Calculations on an O vacancy in amorphous InGaZnO4 of low density (5.53 g/cm³) (Fermi level at the conduction band minimum, against ½O2) with DD-PBE0 (remark: a learned potential made the glass; not checked against measurements) yield a standard deviation over sites of the formation energy (charge +2) of 0.63 eV.